Computed values

monoclinic ordered MgSiAs₀.₅P₁.₅ (space group No. 5) by Boltzmann equation in r2SCAN → r2SCAN BTE coherent share of κ_lat at 300 K 0.53 %, κL,max/κL,min at 300 K (r2SCAN, BTE) 1.21, r2SCAN BTE phonon thermal conductivity κph in the direction of poorest heat conduction at 300 K 18.42 W/m·K, mean relative spectral width of the phonon modes at 300 K from Boltzmann transport theory at the r²SCAN level 0.62 %, κl,avg at T = 300 K (r²SCAN) 19.91 W/m·K
trigonal CaCdSeS (space group No. 156) by Boltzmann equation in r2SCAN+rVV10 → r2SCAN BTE coherent share of κ_lat at 300 K 2.98 %, κL,max/κL,min at 300 K (r2SCAN, BTE) 1.46, r2SCAN BTE phonon thermal conductivity κph in the direction of poorest heat conduction at 300 K 2.71 W/m·K, mean relative spectral width of the phonon modes at 300 K from Boltzmann transport theory at the r²SCAN level 3.31 %, average lattice thermal conductivity at 300 K (r2SCAN+rVV10) 3.55 W/m·K
tetragonal Al₂TeS₂ (space group No. 109) by Boltzmann equation in r2SCAN+rVV10 → r2SCAN BTE coherent share of κ_lat at 300 K 1.86 %, κL,max/κL,min at 300 K (r2SCAN, BTE) 1.08, r2SCAN BTE phonon thermal conductivity κph in the direction of poorest heat conduction at 300 K 5.25 W/m·K, mean relative spectral width of the phonon modes at 300 K from Boltzmann transport theory at the r²SCAN level 0.94 %, average κL at 300 K (BTE, r2SCAN) 5.38 W/m·K
rhombohedral Zn₃Al₂S₆ (space group No. 146) by Boltzmann equation in r2SCAN → r2SCAN BTE coherent share of κ_lat at 300 K 1.11 %, κL,max/κL,min at 300 K (r2SCAN, BTE) 1.07, lowest directional κL at 300 K (r2SCAN) 10.7 W/m·K, mean relative spectral width of the phonon modes at 300 K from Boltzmann transport theory at the r²SCAN level 1.21 %, average κL at 300 K (BTE, r2SCAN) 11.23 W/m·K